Calculations on Hf substituting for Zr (site 3 of 3) in Zr5Ru6Al (C2/m) (1 in 10) with vdW-DF3-opt2 yield a density of states within about 0.4 eV of the Fermi level of 0.299 states/eV per atom.

Calculations on a neutral Zn vacancy defect (Vac_Zn) (site 1 of 2) in Cd3Zn2SSe4 (Cm) (supercell size: 30 atoms) with r2SCAN+D3(BJ)-ATM (remark: doubtful: the moment doesn't fit the electron count, so bands are partly filled on this k-mesh) yield a net spin moment of the cell of 1 μB and a largest spin moment on one atom of 0.153 μB.

Calculations on the (11-20) surface of indium gallium arsenide InGaAs2 (R-3m) (9.6 Å thick layer) with PBEsol yield a surface energy of 0.47 J/m².

Calculations on a Br-for-I substitution (Br_I) (site 2 of 4) in molybdenum iodide MoI3 (Pmmn) (1/24 substitution) with PBEsol+DMFT yield a largest lasting moment of a d shell in the paramagnet of 2.225 μB and a largest instantaneous moment of a d shell of 2.614 μB.

Calculations on Pt3Ni5 (C2/m) with WC yield a density of states within about 0.4 eV of the Fermi level of 1.461 states/eV per atom, a spin polarisation near the Fermi level of -53.89 % and a largest spin moment on one atom of 0.760 μB.

Calculations on a Bi-for-Cu substitution (Bi_Cu) in CuAl2O4 spinel (1/4 substitution) with MS-PBEl yield a density of states within about 0.4 eV of the Fermi level of 0.249 states/eV per atom, a spin polarisation near the Fermi level of -91.00 %, a net spin moment of the cell of 2 μB and a largest spin moment on one atom of 0.634 μB.

Calculations on a neutral Y vacancy defect (Vac_Y) (next to 2 Ni and 5 Pt) in Y-Pt-Ni compound Y3Pt2Ni (P2_1/m) (24-atom cell, μ_i = μ_i(pure element)) with r2SCAN+rVV10 yield a defect formation energy of 3.98 eV.

Calculations on a neutral Pt vacancy defect (Vac_Pt) (next to 1 Nb and 11 Pt) in Nb-Pt compound NbPt8 (I4/mmm) (27-site supercell, μ_Pt at the Pt-rich limit) with r²SCAN yield a defect formation energy of 1.42 eV.

Calculations on the (100) surface of Sr-Au-Zn-In compound SrAu4ZnIn (I-4m2) (3.5 Å thick layer) with LDA (remark: doubtful) yield a work function of 5.00 eV.

Calculations on the Sc-Ir-Co-In compound ScIrCoIn (F-43m) with PBEsol+SOC yield a density of states within about 0.4 eV of the Fermi level of 0.457 states/eV per atom.

Calculations on the (10-10) surface of Y3Sb2S (P-3m1) (3.6 Å thick layer) with r²SCAN yield a mean distance to the nearest neighbour of 2.836 Å, a distance between the film's outermost nuclei of 3.883 Å and a shortest distance between two atoms of 2.770 Å.

With vdW-DF2, we obtain for a neutral Ir vacancy defect (Va_Ir) in Ti-V-Ir compound TiV2Ir (F-43m) (supercell size: 32 atoms) a density of states within about 0.4 eV of the Fermi level of 1.091 states/eV per atom, a spin polarisation near the Fermi level of -1.56 %, a net spin moment of the cell of 1.2 μB and a largest spin moment on one atom of 0.915 μB.